Computed values

Calculations on an O atom (bonded to 3 In and 1 Ga; 3.87 Å from the defect) at an O vacancy holding one H (charge +1; as H on metal; the missing O was bonded to 1 In and 3 Ga; nearest metals Ga at 2.1 Å, Ga at 2.1 Å, In at 2.2 Å, Ga at 2.4 Å and Ga at 3.2 Å) in amorphous ternary oxide containing indium and gallium in a mole ratio of 1 to 2 with r2SCAN (remark: not checked against measurements; a learned potential made the glass; without the cell's charged background, about 0.2 eV higher per unit of positive charge; with the core hole its sign may differ) yield an initial-state ΔBE(O 1s) vs. the O mean in the defect-free film of 0.04 eV and an initial-state oxygen 1s core-electron binding energy minus that of the same atom without the defect of 0.20 eV.
With r2SCAN, we obtain for an O atom (of a hydroxyl; neighbours Ga at 1.85 Å (which has 4 O), In at 2.22 Å (6 O); H at 0.969 Å; 0.97 Å from the defect) at interstitial H (charge +1; as a hydroxyl; nearest metals Ga at 2.5 Å, In at 2.7 Å, Ga at 2.8 Å, In at 3.1 Å and Ga at 3.2 Å) in In-Ga-Zn oxide (amorphous, 1:4:1 metal atomic ratio) (remark: not checked against measurements; a learned potential made the glass; without the cell's charged background, about 0.2 eV higher per unit of positive charge; with the core hole its sign may differ) an initial-state ΔBE(O 1s) vs. the O mean in the defect-free film of 0.84 eV and an initial-state oxygen 1s core-electron binding energy minus that of the same atom without the defect of 1.44 eV.
With RPBE//rev-vdW-DF2, we obtain for an adlayer of CHC on Mo/N-terminated β-Mo2N(001) (1.08 nm² cell) (remark: not checked against measurements; the surface itself rearranges; the program warned about an electronic state) an integral formation energy per adsorbate at 11.1 nm⁻², CH$_4$(g)/H$_2$(g) references of 4.12 eV and an integral formation energy per adsorbate at 12.0 nm⁻², CH$_4$(g)/H$_2$(g) references of 4.22 eV.
With r2SCAN, we obtain for a freestanding 3.98-nm-thick (0001)-oriented thin film of MoP [P$\bar{6}$m2] (25-atomic-layer slab, Mo termination on both surfaces, 300 K, current ∥ [11$\bar{2}$0]) (remark: not checked against measurements) a G$_{ball}$/W of 28.9 G₀/nm, a ballistic Landauer conductance per cross-sectional area G/A of 0.564 ×10¹⁵ S/m², a ballistic conductance per unit area normalised by its bulk value of 0.941 and a CRTA conductivity divided by the bulk value at identical τ of 0.732.
With PW6B95-D3(BJ)//ωB97X-D3(BJ), we obtain for the protonolysis reaction Co(CH$_2$CHCH$_2$)(CO)$_3$(g) + N$_2$H$_4$(g) → Co(NH$_2$NH)(CO)$_3$(g) + CH$_3$CHCH$_2$(g) (remark: the same calculation in ωB97M-V missed its lab check on activation energies) an enthalpy of the singlet transition state relative to the separated reactants at 298 K of 95.2 kJ/mol.
Calculations on the reaction O-H* + MoO2Cl2 → O-MoO2Cl* + HCl at a full inhibitor layer of isopropanol (bound by iPrOH + OH* → C3H7O* + H2O; 3.6 per nm²), less one molecule per cell, on amorphous Al$_2$O$_3$ with 7.2×10¹⁴ OH/cm² (cell footprint 1.11 nm², gas pressure set to 10 Pa) with transition-state theory on HSE06-D3(BJ)//r²SCAN+rVV10 (remark: not checked against measurements; one patch of a glass that a learned potential made; the slab has a lower form; with estimated vibrations) yield a decadic logarithm of the rate coefficient in s⁻¹ for reaction out of the adsorbed state at 400 °C of 5.1.
Calculations on Fe-doped polar orthorhombic HfO$_2$ (Pca2₁) with Fe on 6.25% of cation sites and charge-compensating vacancies on 1.56% of O sites (unstressed, one Hf$_{30}$Fe$_2$O$_{63}$ SQS, +P to −P along the lowest unconstrained path located, 32 f.u. switched) with HSE06 on r²SCAN+rVV10 geometries (remark: not checked against measurements) yield a barrier height for polarization switching of 56.3 meV per formula unit.
Calculations on a sulfur dopant on an oxygen site in monoclinic HfO$_2$ [P2$_1$/c] (3-coordinate O site, mean O–Hf bond length 2.08 Å, spin-only moments 0 μB (charge +6) and 1 μB (charge +5), charge +5 in a higher-lying local minimum) with HISS (remark: it has rearranged away from the named sites; the same atoms are lower as another defect; one charge is never the lowest (negative U); an unsure charge correction; the carrier changes its orbital on the way; the host also self-traps holes; such barriers missed their lab check, and real ones can be far lower) yield a classical barrier for hole capture at charge state +5 (configuration-coordinate diagram) of 0.03 eV and a Marcus barrier for hole capture in charge state +5 of 0.14 eV.
Calculations on the reaction SiOCH(CH2N(CH3)2)(CH3)* → dmap* + Si* on Ni(111) (dmap: 1-dimethylamino-2-propoxide) with harmonic transition-state theory on optB88-vdW//rev-vdW-DF2 (remark: the same calculation in rev-vdW-DF2 missed its lab check on barriers) yield a log₁₀ of the forward rate constant k$_f$ (s⁻¹) at 200 °C of 1.8, a log₁₀ of the forward rate constant k$_f$ (s⁻¹) at 300 °C of 3.7, a log₁₀ of the forward rate constant k$_f$ (s⁻¹) at 400 °C of 5.1 and a log10 of the reverse rate constant in s⁻¹ at 300 °C, per site at unit coverages of 7.5.
With r2SCAN, we obtain for an O atom (bonded to 2 In and 2 Zn; 2.96 Å from the defect) at interstitial H (charge -1; as H on metal; nearest metals Zn at 1.7 Å, In at 1.8 Å, In at 3.1 Å, Zn at 3.1 Å and In at 3.3 Å) in amorphous ternary oxide containing indium and zinc in a mole ratio of 1 to 1 (remark: such values missed their lab check; a learned potential made the glass; usually not the lowest form at this charge; includes a lasting rearrangement of the glass) a ¹⁷O C_Q of 1.37 MHz and an EFG asymmetry parameter η of 0.39.
With ωB97M-V/SMD//B3LYP-D4 with no outer waters, we obtain for the aqueous [Fe(C$_2$H$_3$O$_3$)(H$_2$O)$_4$]²⁺ ion (octahedral, sextet, ligand bound by 1 alcohol O and 1 carboxyl O, protonated at carboxyl O; ligand, in any protonation state: glycolate) an IAO charge on Fe of 1.89 e, an intrinsic atomic orbital charge on the glycolate ligand of -0.40 e, an average IAO charge per water ligand of 0.13 e, a charge of the most positive hydrogen atom in the intrinsic atomic orbital basis of 0.451 e and a spin population on Fe of 4.28.
Calculations on cobalt–silicon divacancy in CoSi [P2$_1$3] with r2SCAN (remark: this method missed its lab check on diffusion in compounds; uses lower magnetic states in which it wasn't relaxed) yield a defect formation energy (effective), E$_f$^eff, for the on-stoichiometry crystal at 300 °C of 2.40 eV.
Calculations on the reaction MoOBr3* → MoBr3* + O* on Mo(111) with r²SCAN+rVV10//rev-vdW-DF2 (remark: the same calculation in rev-vdW-DF2 missed its lab check; only an estimate, as no saddle converged; further bonds break past the saddle) yield an E$_{TS}$ − E$_{IS}$, with the adsorbed reactant as initial state of 0.03 eV.
With transition-state theory on HSE06-D3(BJ)//r²SCAN+rVV10, we obtain for the reaction O-H* + MoO2Cl2 → O-MoO2Cl* + HCl at a full inhibitor layer of acetic acid (bound by AcOH + OH* → C2H3O2* + H2O; 3.4 per nm²) on a-WO$_3$ surface (4.1 OH nm⁻²) representing the native oxide of tungsten (cell footprint 1.46 nm², gas pressure set to 10 Pa) (remark: not checked against measurements; an unconfirmed saddle; one patch of a glass that a learned potential made; with estimated vibrations) an Arrhenius activation energy for reaction from the adsorbed state (400 °C) of 1.69 eV, a decadic logarithm of the rate coefficient in s⁻¹ for reaction out of the adsorbed state at 400 °C of 0.6, a log10(k$_{rev}$/s⁻¹) at 400 °C of 7.8 and a base-10 logarithm of the reactive sticking coefficient, 400 °C of -10.0.
With HSE06 on r²SCAN geometries, we obtain for an O atom (bonded to 1 In, 1 Ga and 2 Zn at 1.92 to 2.11 Å) in amorphous In-Ga-Zn oxide (In:Ga:Zn = 2:1:1) (defect-free, quenched sample 1) (remark: such values missed their lab check; a learned potential made the glass) a ¹⁷O C_Q of 3.04 MHz.
Calculations on Sc-substituted m-phase Hf$_{0.5}$Zr$_{0.5}$O$_2$ (P21/c) with a Sc cation fraction of 6.25% and a compensating O-vacancy fraction of 1.56% (epitaxially strained to the (001) plane of the polar phase at 0% biaxial strain, in its own lowest-energy orientation, single Hf$_{15}$Zr$_{15}$Sc$_2$O$_{63}$ SQS) with HSE06 on r²SCAN+rVV10 geometries (remark: not checked against measurements) yield a highest occupied level relative to that of the polar Pca2_1 film, aligned at the anions of -0.08 eV and a lowest unoccupied level relative to that of the polar Pca21 film, aligned at the anions of 0.01 eV.
Calculations on an O atom (neighbours Zn at 1.93 Å (which has 4 O), Zn at 1.94 Å (4 O), In at 2.08 Å (5 O), In at 2.37 Å (6 O)) in amorphous In-Ga-Zn oxide (In:Ga:Zn = 4:1:1) (defect-free, quenched sample 1, 1 eV broadening, energy scale calibrated to ZnO's measured peak) with LAK with a full core hole on r²SCAN geometries (remark: not checked against measurements; a learned potential made the glass) yield a peak absorption cross section at the oxygen K edge (1st peak out of 2) of 1.01 Mb and an O K-edge XANES peak height (absolute cross section, 2nd of 2 peaks) of 0.89 Mb.
Calculations on one Ne atom in amorphous TiO2 (at one cell's lowest site, centred 2.39 Å from the nearest atom of the undisturbed glass, closest contact Ne to O 2.51 Å, at rest) with r²SCAN+rVV10 (remark: a learned potential made the glass) yield a highest harmonic normal-mode frequency of the gas species with the glass network fixed of 200 1/cm, a harmonic wavenumber ν̃ of the 2nd highest guest mode in a rigid glass matrix of 170 1/cm and a 3rd highest harmonic eigenfrequency of the guest with the glass immobilised of 130 1/cm.
Calculations on an isolated slab with 8 metal-atom layers built from bulk antipolar Pbca ZrO$_2$ in the (011) orientation (Miller indices referred to a 10.1 × 5.3 × 5.1 Å cell, 3 H$_2$O adsorbed per 74 Å² surface cell on each side) with r²SCAN on r²SCAN+rVV10 geometries (remark: the same calculation in r2SCAN+rVV10 missed its lab check) yield a surface energy γ (mean of both faces, relative to the crystal and free H2O at 0 K) of 0.51 J m⁻² and an integral adsorption energy per H$_2$O, starting from the uncovered film (negative for exothermic uptake) of -1.841 eV.
With RPBE on rescaled rev-vdW-DF2 geometries, we obtain for Ni in place of one Mo atom 2.3 Å below the Mo/Si-terminated tetragonal MoSi2(110) surface (remark: the same calculation in rev-vdW-DF2 missed its lab check on pure metals) a ΔE$_{subst}$ with ferromagnetic Ni(s) as source and Mo(s) as sink of 1.88 eV and an energy change on moving the impurity to this site from an equivalent site 4.6 Å below the surface of -0.20 eV.
With r²SCAN-D4//ωB97X-D3(BJ), we obtain for the gas-phase dissociative ionization e⁻ + Zr(OiPr)3 → Zr(OiPr)2 + OiPr⁺ (rearranged) + 2 e⁻ (remark: not checked against measurements; a ground state's spin is unsure) a 0 K thermochemical threshold energy of 10.82 eV.
Calculations on HfO$_2$ in the polar orthorhombic Pca2_1 structure with Y replacing 6.25% of the cations and O vacancies on 1.56% (compensating) and 1.56% (uncompensated) of the O sites (zero stress, single Hf$_{30}$Y$_2$O$_{62}$ SQS, single domain, axis 1 ∥ long axis, axis 3 ∥ P (fluorite reference)) with r2SCAN (remark: not checked against measurements) yield an elastic constant C$_{11}$ of 362 GPa, an elastic constant C$_{22}$ of 388 GPa, an elastic constant C$_{33}$ of 385 GPa, an elastic constant C$_{23}$ of 128 GPa, an elastic constant C$_{13}$ of 110 GPa and an elastic constant C$_{12}$ of 143 GPa.
With rev-vdW-DF2, we obtain for the band of the O-H stretch of OH bonded to Ge and Hf (one mode per cell) at the reacting site after the step O-H* + HfCl4 → O-HfCl3* + HCl on OH/H-terminated Ge(100)-(2×1) (one of each per dimer, all OH on the same side of the dimer row) (cell area 1.3 nm²) (remark: the product may have lower forms) a mean bond length ⟨r⟩ of the stretching bonds of 0.983 Å.
With HSE06, we obtain for an antimony dopant on a selenium site in Zn$_4$SeS$_3$ [P$\bar{4}$3m] (alloy with an ordered atomic arrangement) (remark: the host's gap may be too narrow; not checked against measurements) an E(1+/0) - E$_{VBM}$ of 0.67 eV, a donor ionization energy (1+/0) of 2.37 eV, an acceptor ionization energy (0/1−) of 1.33 eV and an E$_{CBM}$ - E(0/1−) of 1.70 eV.